First-principles data

- Ta$_3$VO$_{10}$ (Pm), under 10 GPa: optB88-vdW+U (remark: doubtful) m$_e$* 1.61 m0
- olivine-type BeAl$_2$O$_4$: GGA-PBE m$_e$* 0.41 m0
- TaNbO$_5$ (Pmm2), -1% uniaxial deformation along [001]: GGA-PBE m$_e$* 0.58 m0
- ferroelectric NaNO$_2$, ε = +1.6% along [010], all other strain components zero: GGA-PBE m$_e$* 3.48 m0
- alpha-PbO2-type SnO$_2$ (Pbcn): GGA-PBEsol m$_e$* 0.17 m0; vs lab value: SnO2 (P42/mnm): electron mass 0.3 m_e (density-of-states)
- ordered MoS$_{1.25}$Se$_{0.75}$ (P3m1): SCAN m$_e$* 0.76 m0
- thortveitite (Sc2Si2O7) (C2/m), +1% biaxial strain in the (001) plane: GGA-PBEsol m$_e$* 1.92 m0
- ordered Zr$_{0.5}$Ti$_{0.5}$O$_2$ (P$\bar{4}$m2), under 4 GPa: GGA-PBE (remark: doubtful) m$_e$* 1.04 m0
- GaBP$_2$ (R3m): revPBE m$_e$* 0.33 m0
- YScAlN$_3$ (Imm2): GGA-PBEsol (remark: doubtful) m$_e$* 0.28 m0
- ordered WS$_{1.25}$Te$_{0.75}$ (Pm), under 2 GPa: LDA (remark: doubtful: the gap is so narrow that the bands may be inverted) m$_e$* 0.42 m0
- AlGaAsP (Pmm2), -1.2% equibiaxial strain in (010): PBE+D3(BJ) m$_e$* 0.36 m0